crystal & system & method & pull-back force on Cu at 104.3 fs [eV/Å] & pull-back force on Cu at 134.3 fs [eV/Å] \\
\hline
clean Cu(111) surface after addition of 4.6 O/nm² & recoil ejection of Cu from the surface, kick along the outward normal to the Cu atom, which has 9 Cu-Cu and 1 Cu-O bonds to the surface and lies 1.10 Å below the highest atom, 0.66 nm² cell at 0 K, one trajectory after a recoil of 6.947 eV & r²SCAN molecular dynamics & 1.90 & 1.38 \\